Computed values

the reaction HCOOH* → COOH* + H* on Ru(10-15) precovered with 0.6 p-cymene per nm² (1.69 nm² cell, cymene: p-cymene) was studied in r2SCAN+rVV10//rev-vdW-DF2 (remark: the same calculation in rev-vdW-DF2 missed its lab check on clean surfaces' barriers; the search may have missed a lower arrangement of the layer; any barrier to entering the layer is left out), where its saddle-point energy with respect to the gaseous reactant equals -1.21 eV.

the loss of one H atom from adsorbed CH3OH to the Mo(110) surface, leaving CH3O* and H*, at a N(CH3)2 precoverage of 4.5 per nm² (simulation cell of 1.12 nm² in the surface plane) was studied in optB88-vdW//rev-vdW-DF2 (remark: the same calculation in rev-vdW-DF2 missed its lab check on clean surfaces' barriers; the layer rearranges into a higher form than its reference, and a lower one may exist; any barrier to entering the layer is left out), where its saddle-point energy with respect to the gaseous reactant equals -0.11 eV.

Within RPBE//rev-vdW-DF2, the reaction Rh(C2H4)2(acac)* → Rh(CH3C(O)CHC(CH2)O)(C2H4)2* + H* on Rh(111) precovered with 15.9 Zn per nm² (1.57 nm² cell, acac: acetylacetonate) is found to have a saddle-point energy with respect to the gaseous reactant of 2.92 eV.

the reaction Ir(cod)(Cp)* → Ir(cod)* + (Cp)* on Ir(111) precovered with 5.6 CO per nm² (1.61 nm² cell, cod: 1,5-cyclooctadiene) was studied in rev-vdW-DF2 (remark: this method missed its lab check on clean surfaces' barriers; the path may rise further; any barrier to entering the layer is left out; only an estimate, as no saddle converged), where its saddle-point energy with respect to the gaseous reactant equals -0.59 eV.